Simulation summary

Crystal & Space group & System & Functional & Remark & Result \\
\hline
GaAl3As4 & P-43m, no. 215 & Ga-site vacancy (V_{Ga}) & r2SCAN with HSE06 band edges & - & unpaired electrons (charge +3) 0.00; unpaired electrons (charge +1) 0.00; unpaired electrons (charge 0) 3; unpaired electrons (charge -1) 2; unpaired electrons (charge -2) 1; unpaired electrons (charge -3) 0.00 \\
velikite (Cu2HgSnS4) & - & Cu-on-Sn antisite (Cu_{Sn}) & r2SCAN with HSE06 band edges & further charges may be stable & unpaired electrons (charge -1) 2 \\
SiO2 & I-42d & interstitial H & r2SCAN with HSE06 band edges & - & unpaired electrons (charge +1) 0.00; unpaired electrons (charge 0) 1; unpaired electrons (charge -1) 0.00 \\
hexagonal perovskite Ba5Ta4O15 & - & H interstitial defect (H_{i}) & r2SCAN with HSE06 band edges & - & unpaired electrons (charge +1) 0.00; unpaired electrons (charge 0) 1; unpaired electrons (charge -1) 0.00 \\
Zn4(P2S6)3 & C2/m, no. 12 & P-site vacancy (V_{P}), site 4i at 0.02 0 0.85 & r2SCAN+rVV10 with HSE06 band edges & - & unpaired electrons (charge +1) 0.00; unpaired electrons (charge 0) 1; unpaired electrons (charge -1) 0.00 \\
RhSF & P3m1, no. 156 & interstitial Rh (Rh_{i}) & r2SCAN+rVV10 with HSE06 band edges & - & unpaired electrons (charge +2) 3; unpaired electrons (charge +1) 2; unpaired electrons (charge 0) 1; unpaired electrons (charge -1) 0.00 \\
Si2(CN2)N2 & Aea2, no. 41 & Ru substituting for C (Ru_{C}) & r2SCAN with HSE06 band edges & - & unpaired electrons (charge +2) 0.00; unpaired electrons (charge +1) 1; unpaired electrons (charge 0) 0.00; unpaired electrons (charge -1) 1; unpaired electrons (charge -2) 0.00; unpaired electrons (charge -3) 1 \\
Rb2Bi2(SeO3)3F2 & Cm, no. 8 & F-on-O antisite (F_{O}), site 2a at 0.94 0 0.42 & r2SCAN with HSE06 band edges & further charges may be stable & unpaired electrons (charge +1) 0.00; unpaired electrons (charge 0) 1; unpaired electrons (charge -1) 0.00 \\
3C-SiC & F-43m & Zn on Si's site & r2SCAN with HSE06 band edges & further charges may be stable & unpaired electrons (charge 0) 2; unpaired electrons (charge -1) 1; unpaired electrons (charge -2) 0.00 \\
MgGeN2 & Cm & N on Ge's site, site 2a at 0.5 0 0.51 & r2SCAN with HSE06 band edges & - & unpaired electrons (charge +1) 0.00; unpaired electrons (charge 0) 1; unpaired electrons (charge -1) 0.00 \\
RbZn2(HPO4)(PO4) & P-1, no. 2 & interstitial O (O_{i}) & r2SCAN with HSE06 band edges & - & unpaired electrons (charge +1) 1; unpaired electrons (charge 0) 0.00; unpaired electrons (charge -1) 1; unpaired electrons (charge -2) 0.00 \\
BaMgBiF & P4/nmm & C on Bi's site & r2SCAN+rVV10 with HSE06 band edges & - & unpaired electrons (charge 0) 1; unpaired electrons (charge -1) 0.00 \\
WMo3Se8 & P-6m2, no. 187 & Mo-site vacancy (V_{Mo}), site 2h at 1/3 2/3 0.25 & r2SCAN+rVV10 with HSE06 band edges & further charges may be stable & unpaired electrons (charge -1) 3; unpaired electrons (charge -2) 0.00 \\
HfZrO4 & Cmmm, no. 65 & In substituting for Zr (In_{Zr}) & r2SCAN with HSE06 band edges & further charges may be stable & unpaired electrons (charge 0) 1; unpaired electrons (charge -1) 0.00 \\
Pb4Zr3TiO12 & P1, no. 1 & Nb substituting for Zr (Nb_{Zr}), site 1a at 0.14 0.69 0.37 & r2SCAN with HSE06 band edges & - & unpaired electrons (charge +1) 0.00; unpaired electrons (charge 0) 1; unpaired electrons (charge -1) 2 \\
SrY2S4 & Pnma & Zr on Y's site, site 4c at 0.08 0.25 0.9 & r2SCAN with HSE06 band edges & further charges may be stable & unpaired electrons (charge +1) 0.00; unpaired electrons (charge 0) 1 \\